| Crystal | Space group | System | Method | Total magnetic moment per atom [μB/atom] |
|---|---|---|---|---|
| Co5Pd3 | C2/m | -1.5% uniaxial strain along [010] | GGA-PBEsol | 1.22 |
| cubic PtVSi | F4̄3m | lattice fixed to that of VNiSi | AM05 | 0.29 |